| Crystal | Symmetry | System | Method | Remark | Result |
|---|---|---|---|---|---|
| HfNa2Cs2Te4 | C222, No. 21 | - | PET-OMat-S (machine-learned potential) | - | formation enthalpy -1.0 eV/atom |
| Hf3STe2Se3 | P1 | - | r2SCAN+D3(BJ) | - | energy of mixing ΔE_mix (reference states: Hf3SSe5 and Hf3STe5, both in space group R3) 6.837 meV atom⁻¹ |
| HfBaP2O8 | C2/m, No. 12 | +0.75% uniaxial strain parallel to [001] | r2SCAN meta-GGA | - | lowest zone-centre optic mode frequency (negative when imaginary) 44.11 cm^-1; orientationally averaged electronic relative permittivity ε_r,∞ 2.823; zero-frequency electronic refractive index (directional average) 1.680 |
| tetragonal strontium dicarbide | - | ε_biax = -0.5% in the (100) plane | DFT-LDA | - | E(ε) − E(0) 0.583 meV atom⁻¹; mean biaxial stress (tension positive) -0.802 GPa |
| Na2GeN2 | I4/mmm, No. 139 | +1.5% biaxial strain in (100), no Poisson relaxation | HSEsol | - | lowest zone-centre optic mode frequency (negative when imaginary) 98.62 cm^-1 |
| In5As2P3 | R3m, No. 160 | - | GFN1-xTB (tight binding) | - | lowest zone-centre optic mode frequency (negative when imaginary) 16.54 cm^-1 |
| TaNb6Pd | Pm-3 | - | HSE06 hybrid DFT | - | bulk elastic modulus 195 GPa |
| FrCs2TaO4 | I-42m | - | PET-MAD-S 1.6 (machine-learned potential) | without LO-TO splitting | maximum zone-center phonon frequency (no LO-TO splitting) 827 cm^-1 |
| copper selenophosphate | P-43m, No. 215 | +1% biaxial strain in (001), no Poisson relaxation | r2SCAN meta-GGA | - | lowest zone-centre optic mode frequency (negative when imaginary) 59.36 cm^-1 |
| GaIn3P3Sb | R3m, No. 160 | - | HSE06 hybrid DFT | - | effective mass of electrons 0.07 m_e |
| B2PSb | R3m | - | HSE06 hybrid DFT | - | calculated E_g (direct) 2.284 eV |
| SnIn7Au2 | P1, No. 1 | - | DFT (PBEsol) | doubtful | electronic density of states near the Fermi level (within about 0.4 eV) 0.373 states/eV per atom; energy of mixing ΔE_mix (reference states: AuSn4 and AuIn4, both in space group Ccce) -5.262 meV atom⁻¹ |